Simulation summary

ZnInAsSe in R3m
functional: the study of doping limits (r²SCAN+rVV10, against HSE06's band edges)
n-type doping limit below the conduction-band bottom: -0.041 eV

cubic K3SbTe3 in P2_13, No. 198
functional: the study of doping limits (r²SCAN+rVV10, against HSE06's band edges)
n-type doping limit below the conduction-band bottom: 0.27 eV
p-type doping limit above the valence-band top: 0.14 eV
lower doping limit: 0.14 eV

stannite CuGaSe4Zn2 in I-42m, No. 121
functional: the study of doping limits (r²SCAN, against HSE06's band edges)
n-type doping limit below the conduction-band bottom: 0.54 eV
p-type doping limit above the valence-band top: 0.25 eV
higher doping limit: 0.54 eV

cubic Ba6CeO8 in Fm-3m, No. 225
functional: the study of doping limits (r²SCAN+rVV10, against HSE06's band edges)
n-type doping limit below the conduction-band bottom: -0.01 eV

tetragonal AlGaS4Zn in I-4, No. 82
functional: the study of doping limits (r²SCAN+rVV10, against HSE06's band edges)
n-type doping limit below the conduction-band bottom: 1.20 eV
p-type doping limit above the valence-band top: 1.20 eV

orthorhombic BaCuScTe3 in Cmcm, No. 63
functional: the study of doping limits (r²SCAN, against HSE06's band edges)
n-type doping limit below the conduction-band bottom: 0.34 eV
p-type doping limit above the valence-band top: -0.48 eV

orthorhombic CaGa2S4 (calcium gallium sulfide) in Cccm, No. 66
functional: the study of doping limits (r²SCAN, against HSE06's band edges)
n-type doping limit below the conduction-band bottom: 1.02 eV
p-type doping limit above the valence-band top: 0.58 eV

tetragonal ordered Ga0.5Al0.5Sb in I-42d, No. 122
functional: the study of doping limits (r²SCAN+rVV10, against HSE06's band edges)
n-type doping limit below the conduction-band bottom: 0.09 eV
p-type doping limit above the valence-band top: -0.66 eV
higher doping limit: 0.09 eV

YSb3Te6 in R3m
functional: the study of doping limits (r²SCAN+rVV10, against HSE06's band edges)
n-type doping limit below the conduction-band bottom: 0.48 eV

monoclinic AgBO2 (silver metaborate) in Cc, No. 9
functional: the study of doping limits (r²SCAN, against HSE06's band edges)
n-type doping limit below the conduction-band bottom: 1.30 eV
p-type doping limit above the valence-band top: -0.37 eV
lower doping limit: -0.37 eV

orthorhombic Ba2In2O5 (barium indium oxide) in Ima2, No. 46
functional: the study of doping limits (r²SCAN, against HSE06's band edges)
n-type doping limit below the conduction-band bottom: -0.32 eV
p-type doping limit above the valence-band top: 0.23 eV
lower doping limit: -0.32 eV

monoclinic BiInS2Se in P2_1/m, No. 11
functional: the study of doping limits (r²SCAN, against HSE06's band edges)
n-type doping limit below the conduction-band bottom: 0.07 eV
p-type doping limit above the valence-band top: 0.67 eV
higher doping limit: 0.67 eV

orthorhombic CaO3Sn2 in Pnma, No. 62
functional: the study of doping limits (r²SCAN+rVV10, against HSE06's band edges)
n-type doping limit below the conduction-band bottom: -0.01 eV
p-type doping limit above the valence-band top: 0.51 eV

orthorhombic BaCuLaS3 in Pnma, No. 62
functional: the study of doping limits (r²SCAN, against HSE06's band edges)
n-type doping limit below the conduction-band bottom: 0.47 eV
p-type doping limit above the valence-band top: 0.05 eV

orthorhombic Ga2InN3 in Cmc2_1, No. 36
functional: the study of doping limits (r²SCAN, against HSE06's band edges)
n-type doping limit below the conduction-band bottom: -1.40 eV
p-type doping limit above the valence-band top: 0.11 eV
lower doping limit: -1.40 eV

hexagonal NaNbO2 in P6_3/mmc, No. 194
functional: the study of doping limits (r²SCAN, against HSE06's band edges)
n-type doping limit below the conduction-band bottom: 0.79 eV
p-type doping limit above the valence-band top: -1.51 eV